Within DFT-PBEsol, SnSi7 (P-43m) (+1.5% uniaxial strain along [110]) is found to have a lowest optical phonon at the zone centre (negative if imaginary) of 90.68 cm⁻¹.
Within SevenNet-0 (machine-learned potential), monoclinic Cd2HfSiN4 (No. 7) (remark: without LO-TO splitting) is found to have a highest zone-center phonon of 802 cm-1.
monoclinic Ge2SiC (No. 8) (under uniaxial strain of +4.5% in the [001] direction) was studied in PET-MAD-S 1.6 (machine-learned potential), where its volume equals 16.4 Å³/atom.
monoclinic ordered Sn0.25Ge0.75 (No. 8) (shear strain of +3% between the [001] and [100] directions) was studied in GFN1-xTB (tight binding), where its energy relative to the unstrained cell equals 1.739 meV/atom and its shear stress equals 0.699 GPa.
Measurements on SrZrO3 (Pnma) find a formation enthalpy of -1778.2 kJ/mol, or -3.686 eV/atom (298 K). tetragonal perovskite SZO was studied in DFT (LDA), where its formation energy equals -3.88 eV/atom.
Within WC, hexagonal FeWN2 (No. 187) is found to have a theoretical band gap of 0.00 eV.
Within MEAM (force field), osbornite (titanium nitride) (biaxial ε∥ = -3%, (001) plane) is found to have a lowest optical phonon at the zone centre (negative if imaginary) of 382.1 cm⁻¹.
trigonal Sn2GeC (No. 156) was studied in rSCAN (remark: doubtful: it includes the strain energy of another functional's geometry), where its formation energy equals 0.65 eV/atom.